First-principles data

a T-phase (P4mm) PbZr0.5Ti0.5O3 (001) layer between two grounded Ir (001) contacts (17 cation planes thick, ending in (Zr,Ti)O2, ordered alloy, fcc Ir strained to fit the film, abrupt single-domain model, at the interface that the polarization points toward) was studied in r2SCAN+rVV10 (remark: not checked against measurements), where its areal density of contacts from the film's Zr to the electrode's Ir equals 15.7 per nm², its shortest length of contacts from the film's Zr to the electrode's Ir equals 2.79 Å and its mean length of contacts from the film's Zr to the electrode's Ir equals 2.99 Å.